Simulation summary

rhombohedral lead manganese oxide (PbMn₄O₅) in R3̄m was studied in r2SCAN+U, where its crystallographic density Dx equals 6.95 g/cc and its signed distance to the hull of all other phases (positive above) equals 107 meV/atom.

Within r2SCAN+rVV10, monoclinic BeSbF₅ in C2/m is found to have a crystallographic density Dx of 3.31 g/cc, a signed distance to the hull of all other phases (positive above) of 81 meV/atom and a cohesive energy of the solid of 4.45 eV atom⁻¹.

Within r2SCAN+rVV10, Cs2AgNbS4 in Fddd is found to have a crystallographic density Dx of 3.89 g/cc, a signed distance to the hull of all other phases (positive above) of -35 meV/atom and a cohesive energy of the solid of 4.21 eV atom⁻¹.

hexagonal yttrium actinium silver oxide (Y₂AcAg₃O₆) in P6₃/mcm was studied in r2SCAN meta-GGA, where its crystallographic density Dx equals 6.35 g/cc and its cohesive energy of the solid equals 5.52 eV atom⁻¹.

triclinic rubidium lanthanum fluoride (RbLa₂F₇) in P1̄ was studied in GGA-PBE, where its crystallographic density Dx equals 3.96 g/cc and its cohesive energy of the solid equals 5.55 eV atom⁻¹.

tetragonal intermetallic Gd₂Ag₂Cd in P4/mbm was studied in r2SCAN meta-GGA, where its crystallographic density Dx equals 8.73 g/cc, its signed distance to the hull of all other phases (positive above) equals 19 meV/atom, its cohesive energy of the solid equals 3.25 eV atom⁻¹ and its density of states at the Fermi energy equals 0.78 per eV per atom.

Within r2SCAN meta-GGA, AuSnAs in C2 is found to have a crystallographic density Dx of 8.59 g/cc, a signed distance to the hull of all other phases (positive above) of -11 meV/atom and a cohesive energy of the solid of 3.28 eV atom⁻¹.

rhombohedral CaGeBr₄ in R3̄m was studied in r2SCAN+rVV10, where its crystallographic density Dx equals 3.91 g/cc, its signed distance to the hull of all other phases (positive above) equals 15 meV/atom and its cohesive energy of the solid equals 3.45 eV atom⁻¹.

Cs6Te2S in P-3m1 was studied in GGA-PBE, where its crystallographic density Dx equals 3.58 g/cc, its signed distance to the hull of all other phases (positive above) equals 13 meV/atom and its cohesive energy of the solid equals 2.38 eV atom⁻¹.

orthorhombic RbCaAsO₄ in Cmcm was studied in r2SCAN meta-GGA, where its crystallographic density Dx equals 3.98 g/cc, its signed distance to the hull of all other phases (positive above) equals 26 meV/atom and its cohesive energy of the solid equals 4.66 eV atom⁻¹.

Within r2SCAN+rVV10, CsCaAu3Bi2 in P-3m1 is found to have a crystallographic density Dx of 7.61 g/cc and a cohesive energy of the solid of 3.09 eV atom⁻¹.

Within PBE+U, monoclinic cadmium manganese oxide (Cd₂Mn₃O₈) in C2/m is found to have a crystallographic density Dx of 5.61 g/cc.

As measured, GeF4 (I-43m) has a density of 3.148 g/cm³ (solid). GeF4 in I-43m was studied in rev-vdW-DF2, where its crystallographic density Dx equals 2.97 g/cc.

Within r2SCAN+D4, monoclinic NbSeI₃ in P2/c is found to have a crystallographic density Dx of 5.19 g/cc and a signed distance to the hull of all other phases (positive above) of 4 meV/atom.

In the lab, CuFeSe2 (I-42d) shows a density of 5.45 g/cm³ (eskebornite, X-ray density). Within r2SCAN meta-GGA, tetragonal copper iron diselenide (CuFeSe₂) in I4̄2d is found to have a crystallographic density Dx of 5.46 g/cc, a signed distance to the hull of all other phases (positive above) of 29 meV/atom and a cohesive energy of the solid of 3.76 eV atom⁻¹.

Within r2SCAN meta-GGA, orthorhombic yttrium palladium germanide (Y₂PdGe₆) in Amm2 is found to have a crystallographic density Dx of 6.64 g/cc, a cohesive energy of the solid of 4.48 eV atom⁻¹ and a density of states at the Fermi energy of 0.233 per eV per atom.

tetragonal sodium iron antimonide (Na₃Fe₄Sb₄) in I4mm was studied in r2SCAN meta-GGA, where its crystallographic density Dx equals 4.91 g/cc, its signed distance to the hull of all other phases (positive above) equals 120 meV/atom, its cohesive energy of the solid equals 3.04 eV atom⁻¹ and its density of states at the Fermi energy equals 0.17 per eV per atom.

rock-salt holmium monosulfide was studied in GGA-PBE, where its crystallographic density Dx equals 7.91 g/cc, its signed distance to the hull of all other phases (positive above) equals -185 meV/atom and its density of states at the Fermi energy equals 0.44 per eV per atom.

Within r2SCAN meta-GGA, orthorhombic cesium uranium fluoride (CsUF₇) in Pmmn is found to have a crystallographic density Dx of 4.55 g/cc and a cohesive energy of the solid of 4.83 eV atom⁻¹.

Within r2SCAN meta-GGA, rhombohedral potassium zirconium sulfide (KZrS₂) in R3̄m is found to have a crystallographic density Dx of 3.59 g/cc, a cohesive energy of the solid of 4.87 eV atom⁻¹ and a density of states at the Fermi energy of 0.41 per eV per atom.

tetragonal lithium vanadium oxide (LiV₃O₄) in I4/mmm was studied in r2SCAN+rVV10, where its crystallographic density Dx equals 5.14 g/cc, its signed distance to the hull of all other phases (positive above) equals -15 meV/atom and its cohesive energy of the solid equals 5.95 eV atom⁻¹.

Within r2SCAN+rVV10, monoclinic potassium cobalt chloride (KCoCl₄) in C2/c is found to have a crystallographic density Dx of 2.68 g/cc and a cohesive energy of the solid of 3.22 eV atom⁻¹.

Within r2SCAN meta-GGA, EuPt3Cu2 in P6/mmm is found to have a crystallographic density Dx of 13.95 g/cc, a signed distance to the hull of all other phases (positive above) of -7 meV/atom, a cohesive energy of the solid of 5.13 eV atom⁻¹ and a density of states at the Fermi energy of 0.78 per eV per atom.

hexagonal thallium(I) orthophosphate (Tl₃PO₄) in P6₃ was studied in r2SCAN meta-GGA, where its crystallographic density Dx equals 7.34 g/cc and its cohesive energy of the solid equals 4.31 eV atom⁻¹.

Within r2SCAN meta-GGA, hexagonal yttrium magnesium aluminum silicide (Y₃Mg₃AlSi₂) in P6̄2m is found to have a crystallographic density Dx of 3.53 g/cc, a cohesive energy of the solid of 3.89 eV atom⁻¹ and a density of states at the Fermi energy of 0.57 per eV per atom.

Experiment gives CrF4 (amorphous) a density of 2.89 g/cm³. CrF4 in I41md was studied in r2SCAN+U, where its crystallographic density Dx equals 3.56 g/cc and its signed distance to the hull of all other phases (positive above) equals 10 meV/atom.

Within r2SCAN meta-GGA, orthorhombic thulium palladium germanide (Tm₃Pd₄Ge₄) in Immm is found to have a crystallographic density Dx of 10.19 g/cc, a signed distance to the hull of all other phases (positive above) of -13 meV/atom and a density of states at the Fermi energy of 0.57 per eV per atom.

rhombohedral lithium iron chromium oxide (LiFe₂Cr₃O₈) in R3̄m was studied in r2SCAN meta-GGA, where its crystallographic density Dx equals 4.78 g/cc, its signed distance to the hull of all other phases (positive above) equals -10 meV/atom and its cohesive energy of the solid equals 5.34 eV atom⁻¹.

Within GGA-PBE, rhombohedral lithium aluminum silicide (Li₅AlSi) in R3m is found to have a crystallographic density Dx of 1.39 g/cc, a signed distance to the hull of all other phases (positive above) of 5 meV/atom, a cohesive energy of the solid of 2.51 eV atom⁻¹ and a density of states at the Fermi energy of 0.18 per eV per atom.

Within r2SCAN meta-GGA, hexagonal intermetallic Zr₂MoAl₃ in P6₃/mmc is found to have a crystallographic density Dx of 5.54 g/cc, a signed distance to the hull of all other phases (positive above) of 43 meV/atom, a cohesive energy of the solid of 5.09 eV atom⁻¹ and a density of states at the Fermi energy of 0.43 per eV per atom.

Within r2SCAN+rVV10, BaSrMnO3(OH) in P21 is found to have a crystallographic density Dx of 5.46 g/cc and a cohesive energy of the solid of 5.16 eV atom⁻¹.

LaMn12B6 in R-3m was studied in DFT-LDA, where its crystallographic density Dx equals 7.65 g/cc and its density of states at the Fermi energy equals 1.11 per eV per atom.